{"formula": "an extra Li atom in organosilicate glass (SiCOH) with one methyl group to three Si", "case": "Fermi level at mid-gap", "xc": "r²SCAN", "remark": "not checked against measurements; the glass is a bond-switching model", "most stable charge state [e]": 1}
{"formula": "SiC", "sg": "P63mc", "case": "interstitial F at the C core of the basal 90° Shockley partial, 4H polytype, Burgers vector 1/3⟨1-100⟩, line along ⟨11-20⟩, glide plane (0001), core structure: glide set, with the single-period reconstruction, one defect per 12.3 Å of line", "xc": "HSE06 on r²SCAN geometries", "remark": "not checked against measurements", "most stable charge state at the dislocation core with the Fermi level at mid-gap [e]": 2, "stable q (bulk site, EF − EV = Eg/2) [e]": -1, "Fermi level above the bulk VBM at which the defect at the core changes between charge states +3 and +2 [eV]": 1.14, "Fermi level above the bulk VBM at which the defect at the core changes between charge states +2 and +1 [eV]": 1.69, "Fermi level above the bulk VBM at which the defect at the core changes between charge states +1 and -1 [eV]": 2.02, "(+1/-1) transition level above the bulk valence band maximum for the defect in bulk material [eV]": 0.96}
{"formula": "C", "sg": "Fd-3m", "case": "B substituting for C at the Lomer dislocation, Burgers vector 1/2⟨110⟩, line along ⟨110⟩, glide plane (001), core structure: 5/7 ring, one defect per 10.1 Å of line", "xc": "HSE06 on r²SCAN geometries", "remark": "not checked against measurements; the crystal between the cell's cores is strongly sheared", "most stable charge state at the dislocation core with the Fermi level at mid-gap [e]": -1, "stable q (bulk site, EF − EV = Eg/2) [e]": -1}
{"formula": "added Cu atom in a-La2O3", "case": "EF = E_CBM − Eg/2", "xc": "DD-PBE0 on r²SCAN geometries", "remark": "not checked against measurements; a learned potential made the glass", "most stable charge state [e]": 1}
{"formula": "GaAs", "sg": "F-43m", "case": "C on Ga's site at the Ga core of the 90° Shockley partial, Burgers vector 1/6⟨112⟩, line along ⟨110⟩, glide plane (111), core structure: glide set, with the double-period reconstruction, one defect per 16.0 Å of line", "xc": "HSE06 on r²SCAN geometries", "remark": "not checked against measurements", "most stable charge state at the dislocation core with the Fermi level at mid-gap [e]": 1, "stable q (bulk site, EF − EV = Eg/2) [e]": 1, "(+1/0) transition level above the bulk valence band maximum for the defect in bulk material [eV]": 1.20, "(0/-1) transition level above the bulk valence band maximum for the defect in bulk material [eV]": 1.21}
{"formula": "an extra Sb atom in hydrogenated amorphous silicon nitride (SiN:H) with 20% H", "case": "Fermi level at mid-gap", "xc": "r²SCAN+rVV10 on r²SCAN geometries", "remark": "not checked against measurements; the glass is a bond-switching model; no lower charge was tried; the guest binds to a flaw of the glass in some cells", "most stable charge state [e]": -1}
{"formula": "atomic Mo incorporated interstitially in silicon-rich a-SiN:H ([H] = 13 at.%)", "case": "EF = E_CBM − Eg/2", "xc": "r²SCAN+rVV10 on r²SCAN geometries", "remark": "not checked against measurements; the glass is a bond-switching model; no lower charge was tried", "most stable charge state [e]": 0.00}
{"formula": "one Al atom incorporated in the a-SiC:H network with 42% H", "case": "EF = E_CBM − Eg/2", "xc": "PBEsol on r²SCAN geometries", "remark": "not checked against measurements; the glass is a bond-switching model; no lower charge was tried", "most stable charge state [e]": 0.00}
{"formula": "an extra Ni atom in amorphous SiO2", "case": "Fermi level at mid-gap", "xc": "r²SCAN+rVV10 on r²SCAN geometries", "remark": "not checked against measurements; a learned potential made the glass", "most stable charge state [e]": 1}
{"formula": "interstitial Li impurity in hydrogenated silicon carbonitride dielectric (amorphous SiCN:H, [H] = 21 at.%)", "case": "EF = E_CBM − Eg/2", "xc": "DD-PBE0 on r²SCAN geometries", "remark": "not checked against measurements; the glass is a bond-switching model; no lower charge was tried; the guest binds to a flaw of the glass in some cells", "most stable charge state [e]": 1}
{"formula": "added Mg atom in a-Si2N2O", "case": "EF = E_CBM − Eg/2", "xc": "PBEsol on r²SCAN geometries", "remark": "not checked against measurements; a learned potential made the glass; no lower charge was tried; the guest binds to a flaw of the glass in some cells; this method may prefer other sites", "most stable charge state [e]": 0.00}
{"formula": "an extra Y atom in organosilicate glass (SiCOH) with two methyl groups to three Si", "case": "Fermi level at mid-gap", "xc": "DD-PBE0 on r²SCAN geometries", "remark": "not checked against measurements; the glass is a bond-switching model; a higher charge may be more stable", "most stable charge state [e]": 1}